When ZrSb in No. 63 is calculated with r2SCAN, the average volume per atom is 23.8 Å³ per atom.